DFT results

At the hybrid DFT (HSE06) level, Sn substituting for Ga adjacent to Li substituting for Ga in β-gallia (charge 0, spin 1/2, on the Ga site with 6 O at a mean 2.00 Å and the Ga site with 6 O at a mean 2.00 Å, about C1 symmetry, nucleus: O with 3 Ga at 1.84 to 1.96 Å, 2.98 Å from the atom with the most spin) shows an atomic p spin population ρp (PAW sphere) of 0.024 electrons.
According to hybrid DFT (HSE06), the F interstitial adjacent to Be substituting for Ga in alpha-gallium mononitride (charge -1, spin 1/2, about Cs symmetry, nucleus: N with 4 Ga at 1.92 to 1.97 Å, 2.64 Å from the atom with the most spin) has an atomic p spin population ρp (PAW sphere) of 0.053 electrons.